[r2SCAN, for the best-conducting or the mean polarisation] orthorhombic Sr6CaBi2F10 [Cmmm, #65]: first plasmon energy Ep (best-conducting or mean polarisation) = 2.31 eV
[r2SCAN, for the best-conducting or the mean polarisation] hexagonal Na3Li2Ge3 [P63/mcm, #193] (remark: above a zero of ε1 at 0.84 eV that is too damped to count): first plasmon energy Ep (best-conducting or mean polarisation) = 11.48 eV
[r2SCAN, for the best-conducting or the mean polarisation] monoclinic Ca4ZrN3 [P21/m, #11], wavelength: 633, thickness: 10: first plasmon energy Ep (best-conducting or mean polarisation) = 1.70 eV
[r2SCAN+rVV10, for the best-conducting or the mean polarisation] hexagonal Ba3La2Ge2Se4 [P63/mmc, #194] (remark: above a zero of ε1 at 1.16 eV that is too damped to count): first plasmon energy Ep (best-conducting or mean polarisation) = 11.52 eV
[r2SCAN, for the best-conducting or the mean polarisation] rhombohedral Hf2Zr2CN3 [R-3m, #166] (remark: above a zero of ε1 at 2.70 eV that is too damped to count): first plasmon energy Ep (best-conducting or mean polarisation) = 15.52 eV
[r2SCAN, for the best-conducting or the mean polarisation] CuAu-type MgIn: first plasmon energy Ep (best-conducting or mean polarisation) = 11.51 eV
[r2SCAN, for the best-conducting or the mean polarisation] hexagonal AgAl [P-6m2, #187]: first plasmon energy Ep (best-conducting or mean polarisation) = 12.64 eV
[r2SCAN, for the best-conducting or the mean polarisation] TiW6Re3 [P4/mmm] (remark: above a zero of ε1 at 0.45 eV that is too damped to count): first plasmon energy Ep (best-conducting or mean polarisation) = 16.06 eV
[r2SCAN, for the best-conducting or the mean polarisation] tetragonal Na2TlW2Mo2O12 [P42/nnm, #134]: first plasmon energy Ep (best-conducting or mean polarisation) = 1.97 eV
[r2SCAN, for the best-conducting or the mean polarisation] C15b MgCu4Sn (remark: above a zero of ε1 at 0.58 eV that is too damped to count): first plasmon energy Ep (best-conducting or mean polarisation) = 13.67 eV
[r2SCAN, for the best-conducting or the mean polarisation] hexagonal Np2Fe3Co [P63/mmc, #194] (remark: above a zero of ε1 at 0.59 eV that is too damped to count): first plasmon energy Ep (best-conducting or mean polarisation) = 14.88 eV
[r2SCAN, for the best-conducting or the mean polarisation] hexagonal SmRhIn [P-62m, #189] (remark: above a zero of ε1 at 1.46 eV that is too damped to count): first plasmon energy Ep (best-conducting or mean polarisation) = 13.00 eV
[r2SCAN, for the best-conducting or the mean polarisation] tetragonal Sr2TiTaO6 [I4/m, #87]: first plasmon energy Ep (best-conducting or mean polarisation) = 1.65 eV
[r2SCAN, for the best-conducting or the mean polarisation] hexagonal WAlC2 [P63/mmc, #194] (remark: above a zero of ε1 at 1.54 eV that is too damped to count): first plasmon energy Ep (best-conducting or mean polarisation) = 23.53 eV
[r2SCAN, for the best-conducting or the mean polarisation] Mg3Sn [Pm-3m] (remark: above a zero of ε1 at 1.03 eV that is too damped to count): first plasmon energy Ep (best-conducting or mean polarisation) = 12.46 eV
[r2SCAN, for the best-conducting or the mean polarisation] hexagonal SnTaSe2 [P63/mmc, #194] (remark: above a zero of ε1 at 2.40 eV that is too damped to count): first plasmon energy Ep (best-conducting or mean polarisation) = 19.23 eV